Calculated properties

3C-SiC, sodium atom occupying a silicon lattice site (NaSi), uncharged, 3 unpaired e⁻
functional: r2SCAN
d(Na–C) for the 4 closest C atoms: 2.20 Å
spring constant along the Na–C axis for each of the 4 nearest C atoms: 5.4 eV/Å²